According to r²SCAN+rVV10, LaI2 (I4/mmm) has a lightness in the CIE L*a*b* color space of 44, a CIELAB red-green coordinate a* of -1, a CIELAB b* of 1 and a C* (CIELAB color) of 1.
According to r²SCAN+rVV10, Au3In2Bi2 (C2/m) has a lightness in the CIE L*a*b* color space of 88, a CIELAB red-green coordinate a* of 0.00, a CIELAB b* of 3 and a C* (CIELAB color) of 3.
At the r²SCAN level, Dy5S7 (C2/m) shows a lightness in the CIE L*a*b* color space of 46, a CIELAB red-green coordinate a* of 0.00, a CIELAB b* of -9 and a C* (CIELAB color) of 9.
According to r²SCAN, orthorhombic PtSi (Pnma) has a lightness in the CIE L*a*b* color space of 70, a CIELAB red-green coordinate a* of 0.00, a CIELAB b* of -3 and a C* (CIELAB color) of 3.
According to r²SCAN, Y2Al3Si2 (C2/m) has a lightness in the CIE L*a*b* color space of 80, a CIELAB red-green coordinate a* of 1, a CIELAB b* of -1 and a C* (CIELAB color) of 1.
At the r²SCAN level, ZrPd6Pt2 (P4_2/mnm) shows a lightness in the CIE L*a*b* color space of 80, a CIELAB red-green coordinate a* of 1, a CIELAB b* of 2 and a C* (CIELAB color) of 2.
At the r²SCAN level, YMg11In (C2/m) shows a lightness in the CIE L*a*b* color space of 91, a CIELAB red-green coordinate a* of 0.00, a CIELAB b* of -1 and a C* (CIELAB color) of 1.
At the r²SCAN level, ErAsSe (Pnma) shows a lightness in the CIE L*a*b* color space of 73, a CIELAB red-green coordinate a* of -2, a CIELAB b* of 14 and a C* (CIELAB color) of 14.
At the r²SCAN level, Hg2Tl6Sb (P-62m) shows a lightness in the CIE L*a*b* color space of 86, a CIELAB red-green coordinate a* of -2, a CIELAB b* of 1 and a C* (CIELAB color) of 3.
According to r²SCAN, Co2IrPt (R-3m) has a lightness in the CIE L*a*b* color space of 86, a CIELAB red-green coordinate a* of 0.00, a CIELAB b* of 2 and a C* (CIELAB color) of 2.
At the r²SCAN level, BaPdPtGa (R3m) shows a lightness in the CIE L*a*b* color space of 75, a CIELAB red-green coordinate a* of 2, a CIELAB b* of 5 and a C* (CIELAB color) of 5.
At the r²SCAN level, TaNbSb4 (Cm) shows a lightness in the CIE L*a*b* color space of 75, a CIELAB red-green coordinate a* of 1, a CIELAB b* of -2 and a C* (CIELAB color) of 2.
According to r²SCAN, NiRh4ZnIn2 (P4/mmm) has a lightness in the CIE L*a*b* color space of 81, a CIELAB red-green coordinate a* of 1, a CIELAB b* of 2 and a C* (CIELAB color) of 2.
According to r²SCAN, DyCo3B2 (P6/mmm) has a lightness in the CIE L*a*b* color space of 78, a CIELAB red-green coordinate a* of 0.00, a CIELAB b* of 5 and a C* (CIELAB color) of 5.
According to r²SCAN, Hf3PdC (Cmcm) has a lightness in the CIE L*a*b* color space of 78, a CIELAB red-green coordinate a* of 0.00, a CIELAB b* of 10 and a C* (CIELAB color) of 10.
At the r²SCAN level, YHf2Ga2 (P4/mbm) shows a lightness in the CIE L*a*b* color space of 71, a CIELAB red-green coordinate a* of 2, a CIELAB b* of 3 and a C* (CIELAB color) of 3.